DFT results

Calculations on ordered Ta0.5Nb0.5Co3 (space group P-6m2) (ε_biax = -1.2% in the (0001) plane) with DFT (PBEsol) yield an electronic density of states near the Fermi level (within about 0.2 eV) of 0.918 states/eV per atom, an E_strained − E_unstrained of 6.074 meV per atom and a mean in-plane normal stress in the tension-positive convention of -7.026 GPa.